DFT results

r2SCAN+rVV10 gives Cl_i in 1T-hafnium disulphide a distance from the Cl atom to its nearest neighbour, Hf (charge -1) of 2.54 Å.